Computed values

Calculations on Si3Ge (P-4m2) with O on 2.08% of the Si sites (7.5×10²⁰ cm⁻³) (ordered alloy, periodic array of neutral dopants, site beside 2 Si and 2 Ge, at the undoped r2SCAN lattice, site symmetry mm2, no spin-orbit coupling) with HSE06 on r²SCAN geometries (remark: not checked against measurements; one dopant per cell can't show mixed charge states) yield a number of free carriers per dopant atom in the host bands of 0.00. With HSE06 on r²SCAN geometries, we obtain for cubic BN (F-43m) with Si/(Si+N) = 1.56% (1.3×10²¹ cm⁻³) (neutral dopants in a periodic supercell, lattice constants fixed at the undoped r2SCAN values, 3m site symmetry, without SOC) (remark: not checked against measurements; another form is close in energy, and other methods may prefer it; one dopant per cell can't show mixed charge states) a number of free carriers per dopant atom in the host bands of 0.00. Calculations on cubic SrTiO3 (Pm-3m) with Hf/(Hf+Ti) = 12.5% (2.1×10²¹ cm⁻³) (neutral dopants on a regular lattice, r2SCAN cell of the dopant-free crystal, SOC off) with HSE06 on r²SCAN geometries (remark: not checked against measurements; forms that distort the whole host were lower) yield a number of free carriers per dopant atom in the host bands of 0.00 and a computed minimum filled-to-empty band gap E_gap of the doped material across the Brillouin-zone sampling points of 3.423 eV. Calculations on crystalline Si3Ge (P-4m2) with 7.5×10²⁰ cm⁻³ of Pb impurities at 2.08% Si-site occupancy (ordered alloy, periodic neutral dopants, site beside 2 Si and 2 Ge, undoped r2SCAN lattice, site symmetry mm2, no SOC) with HSE06 on r²SCAN geometries (remark: not checked against measurements; another form is close in energy, and other methods may prefer it) yield a number of free carriers per dopant atom in the host bands of 0.00 and a computed minimum filled-to-empty band gap E_gap of the doped material across the Brillouin-zone sampling points of 0.847 eV. Calculations on diamond (Fd-3m) with Te on 1.56% of the C sites (2.8×10²¹ cm⁻³) (periodic array of neutral dopants, at the undoped r2SCAN lattice, site symmetry 3m, no spin-orbit coupling) with TASK on r²SCAN geometries (remark: not checked against measurements; another form is close in energy, and other methods may prefer it; one dopant per cell can't show mixed charge states) yield a number of free carriers per dopant atom in the host bands of 0.00. Calculations on F-43m GaP containing 7.7×10²⁰ cm⁻³ of B_Ga defects (3.12% of Ga sites) (neutral dopants on a regular lattice, r2SCAN cell of the dopant-free crystal, SOC off) with LAK on r²SCAN geometries (remark: not checked against measurements) yield a number of free carriers per dopant atom in the host bands of 0.00. With LAK on r²SCAN geometries, we obtain for heavily Sn-doped GaN (P6₃mc) at a doping level of 6.1×10²⁰ cm⁻³ (1.39% of N replaced) (neutral dopants on a regular lattice, r2SCAN cell of the dopant-free crystal, SOC off) (remark: not checked against measurements; one dopant per cell can't show mixed charge states) a number of free carriers per dopant atom in the host bands of 0.00. With TASK on r²SCAN geometries, we obtain for crystalline InGaZnO4 (R3m) containing 7.7×10²⁰ cm⁻³ of substitutional B on 6.25% of the Ga positions (gallium and zinc occupying different crystal layers, neutral dopant superlattice, r2SCAN cell parameters of the undoped host, site symmetry m (C_s), SOC excluded) (remark: not checked against measurements) a number of free carriers per dopant atom in the host bands of 0.00. With HSE06 on r²SCAN geometries, we obtain for crystalline GaAs (F-43m) containing 6.25 Sc_Ga impurities per hundred Ga sites (1.4×10²¹ cm⁻³) (neutral dopants on a regular lattice, r2SCAN cell of the dopant-free crystal, SOC off) (remark: not checked against measurements) a number of free carriers per dopant atom in the host bands of 0.00, a computed E_C − E_V of the undoped host of 1.300 eV and a computed minimum filled-to-empty band gap E_gap of the doped material across the Brillouin-zone sampling points of 1.591 eV. With HSE06 on r²SCAN geometries, we obtain for AlP (F-43m) with C on 3.12% of the Al sites (7.6×10²⁰ cm⁻³) (periodic array of neutral dopants, at the undoped r2SCAN lattice, no spin-orbit coupling) (remark: not checked against measurements; one dopant per cell can't show mixed charge states) a number of free carriers per dopant atom in the host bands of 0.00. With LAK on r²SCAN+rVV10 geometries, we obtain for 2H-MoSe2 (P63/mmc) with C on 2.08% of the Se sites (6.7×10²⁰ cm⁻³) (bulk layered crystal, periodic array of neutral dopants, at the undoped r2SCAN+rVV10 lattice, no spin-orbit coupling) (remark: not checked against measurements; one dopant per cell can't show mixed charge states) a number of free carriers per dopant atom in the host bands of 0.00.